First-principles data

## hydroxylated hexagonal La₂O₃(0001) (10.0 OH/nm²), surface O atom (bonded to H and 2 La, and to Al of the adsorbate; donating an H bond to O; 0.2 Å above the adsorbate-free surface's top heavy atom) beside the adsorbed product of the step O-AlEt2* + H2O → O-AlEt(OH)* + C2H6 (earlier: AlEt3 monomer binds at O-H and loses Et as C2H6), coverage 0.83 per nm²
PBEsol ΔSCF on r²SCAN+rVV10 geometries results
remark: its lab check passed, but had no case like this; one of several forms of this termination; the surface is metastable, as it has a lower form; the product may have lower forms; a little less sure, as it converged slowly
E_B(O 1s) (adsorbate-free surface E_vac = 0, calibrated to one experimental line): 535.28 eV

## hydroxylated wz-ZnO(0001) (5.6 μ-OH nm⁻²), O atom (in HO2; bonded to H and O, and to Zn of the surface; donating an H bond to O) of the adsorbed product of the step OH* + H2O2 → OOH* + H2O, coverage 0.92 per nm²
PBEsol ΔSCF on r²SCAN+rVV10 geometries results
remark: the slab has an unscreened polarization field; the slab's own field lowers the top's lines by roughly 0.2 eV against the substrate's; the product may have lower forms; less sure, as electrons probably drifted into a level that the hole pulls down
E_B(O 1s) (adsorbate-free surface E_vac = 0, calibrated to one experimental line): 535.76 eV
O 1s core-level shift with respect to the substrate line: 2.23 eV

## clean β-Si₃N₄(0001) surface, O atom (bonded to C and Ti; one of 2 alike) of intact adsorbed Ti(OiPr)4, coverage 0.67 per nm²
PBEsol ΔSCF on r²SCAN+rVV10 geometries results
remark: its lab check passed, but had no case like this; the surface is metastable, as it has a lower form
E_B(O 1s) (adsorbate-free surface E_vac = 0, calibrated to one experimental line): 537.18 eV

## amorphous SiO2 with 4.1 OH per nm², surface O atom (bonded to Si, and to N of the adsorbate; 1.1 Å below the adsorbate-free surface's top heavy atom) beside adsorbed atomic N, coverage 0.69 per nm²
HSE06 ΔSCF on r²SCAN+rVV10 geometries results
remark: its lab check passed, but had no case like this; one small patch, and a learned potential made the glass; the surface is metastable, as it has a lower form; a bond of the surface opens
E_B(O 1s) (adsorbate-free surface E_vac = 0, calibrated to one experimental line): 539.31 eV
O 1s core-level shift with respect to the substrate line: 1.14 eV

## amorphous SiO2 on β-Ga2O3(001), mean line of the regular O atoms inside the β-Ga2O3 in a stack
r²SCAN ΔSCF on HSE06 geometries results
remark: one small model of the interface
core-level O 1s binding energy (from the valence band maximum of β-Ga2O3, calibrated to one measured line): 528.76 eV

## amorphous HfO2 with 6.7 OH per nm², surface O atom (bonded to H and Hf, and to Zr of the adsorbate; 1.5 Å below the adsorbate-free surface's top heavy atom) beside the adsorbed product of the step O-H* + ZrCl4 → O-ZrCl3* + HCl, coverage 0.84 per nm²
HSE06 ΔSCF on r²SCAN+rVV10 geometries results
remark: its lab check passed, but had no case like this; one small patch, and a learned potential made the glass; the product may have lower forms
E_B(O 1s) (adsorbate-free surface E_vac = 0, calibrated to one experimental line): 536.56 eV
O 1s core-level shift with respect to the substrate line: 2.21 eV

## hydroxylated α-Al2O3(0001), with 5.1 terminal OH and 5.1 bridging OH per nm², surface O atom (bonded to 3 Al; 2.4 Å below the adsorbate-free surface's top heavy atom) beside reacted aniline (turned into C6H8N (with H from the slab, with no bond to the surface)), coverage 0.73 per nm²
r²SCAN ΔSCF on r²SCAN+rVV10 geometries results
remark: other products may be lower
E_B(O 1s) (adsorbate-free surface E_vac = 0, calibrated to one experimental line): 535.94 eV
O 1s core-level shift with respect to the substrate line: -0.58 eV
O 1s initial-state shift vs. the substrate line: -0.82 eV
final-state component of the O 1s CLS (referenced to the substrate line): 0.24 eV

## amorphous InGaZnO₄ with 6.9 OH groups/nm², O atom (in C5H14NOSn; bonded to H and Sn; donating an H bond to O) of the adsorbed product of the step O-Sn(iPr)(NMe2)2* + H2O → O-Sn(iPr)(NMe2)(OH)* + HNMe2 (earlier: Sn(iPr)(NMe2)3 binds at O-H and loses NMe2 as HNMe2), coverage 0.86 per nm²
HSE06 ΔSCF on r²SCAN+rVV10 geometries results
remark: its lab check passed, but had no case like this; one small patch, and a learned potential made the glass; the surface is metastable, as it has a lower form; the product may have lower forms
E_B(O 1s) (adsorbate-free surface E_vac = 0, calibrated to one experimental line): 535.58 eV
O 1s core-level shift with respect to the substrate line: 1.04 eV

## germanium (100) surface in the 2×1 reconstruction with one hydrogen atom bonded to each dimer atom, O atom (in Cl2MoO2; bonded to Mo) of reacted MoO2Cl2 (inserted into a surface Ge-Ge bond), coverage 0.78 per nm²
PBEsol ΔSCF on r²SCAN+rVV10 geometries results
remark: its lab check passed, but had no case like this; other products may be lower; less sure, as electrons probably drifted into a level that the hole pulls down
E_B(O 1s) (adsorbate-free surface E_vac = 0, calibrated to one experimental line): 535.60 eV

## hydroxyl-terminated bixbyite In₂O₃(111) with 3.4 bridging OH groups per square nanometer, surface O atom (bonded to 2 H and In; donating an H bond to Cl, donating an H bond to O; 0.6 Å above the adsorbate-free surface's top heavy atom) beside reacted HCl (split into Cl (on In) and H (on O)), coverage 0.56 per nm²
HSE06 ΔSCF on r²SCAN+rVV10 geometries results
remark: its lab check passed, but had no case like this; other products may be lower
E_B(O 1s) (adsorbate-free surface E_vac = 0, calibrated to one experimental line): 537.80 eV
O 1s core-level shift with respect to the substrate line: 3.97 eV

## clean (111) surface of nickel, O atom (in ClMoO2; bonded to Mo, and to Ni of the surface; one of 2 alike) of the adsorbed product of the step MoO2Cl2 → MoO2Cl* + Cl*, coverage 1.20 per nm²
r²SCAN ΔSCF on r²SCAN+rVV10 geometries results
remark: its lab check passed, but had no case like this; the product may have lower forms
O 1s binding energy (referenced to the Fermi level, calibrated to one measured line): 530.02 eV

## Ir(111) surface with a 1/4 ML (2×2) oxygen overlayer in fcc hollow sites, surface O atom (bonded to Ir, and to Ti of the adsorbate; 0.7 Å above the adsorbate-free surface's top heavy atom) beside intact adsorbed Ti(OMe)4, coverage 0.98 per nm²
RPBE ΔSCF on r²SCAN+rVV10 geometries results
remark: its lab check passed, but had no case like this; a bond of the surface opens
O 1s binding energy (referenced to the Fermi level, calibrated to one measured line): 529.41 eV

## bare (101) surface of anatase TiO₂, surface O atom (bonded to 3 Ti, and to Cl of the adsorbate; 0.5 Å below the adsorbate-free surface's top heavy atom) beside intact adsorbed ClF3, coverage 0.86 per nm²
HSE06 ΔSCF on r²SCAN+rVV10 geometries results
remark: its lab check passed, but had no case like this; at best metastable, as a reacted form is lower
E_B(O 1s) (adsorbate-free surface E_vac = 0, calibrated to one experimental line): 536.53 eV
O 1s core-level shift with respect to the substrate line: 0.89 eV

## (111) face of TiN with NH filling all positions of the missing next nitrogen layer, O atom (bonded to C and Hf; accepting an H bond from N; one of 4 alike) of intact adsorbed Hf(OMe)4, coverage 1.08 per nm²
PBEsol ΔSCF on r²SCAN+rVV10 geometries results
remark: its lab check passed, but had no case like this; an idealized termination; the hole is probably overscreened in this small cell
O 1s binding energy (referenced to the Fermi level, calibrated to one measured line): 530.79 eV

## clean (010)-oriented NiSi surface (Pnma convention, b shorter than a and c), O atom (bonded to C and Si, and to Ni of the surface) of intact adsorbed Si(OEt)4, coverage 0.44 per nm²
r²SCAN ΔSCF on r²SCAN+rVV10 geometries results
remark: its lab check passed, but had no case like this; the thin slab distorts; the surface is metastable, as it has a lower form
O 1s binding energy (referenced to the Fermi level, calibrated to one measured line): 533.40 eV

## hydroxylated monoclinic ZrO₂(1̄11) surface (4.5 bridging OH/nm²), surface O atom (bonded to Zr, and to S of the adsorbate; accepting an H bond from Cl; 0.4 Å above the adsorbate-free surface's top heavy atom) beside reacted SOCl2 (split into OS (on O and Zr), HCl (with H from the slab, on Zr) and Cl (on Zr)), coverage 0.75 per nm²
r²SCAN ΔSCF on r²SCAN+rVV10 geometries results
remark: its lab check passed, but had no case like this; other products may be lower
E_B(O 1s) (adsorbate-free surface E_vac = 0, calibrated to one experimental line): 536.64 eV
O 1s core-level shift with respect to the substrate line: 1.98 eV
O 1s initial-state shift vs. the substrate line: 1.36 eV
final-state component of the O 1s CLS (referenced to the substrate line): 0.62 eV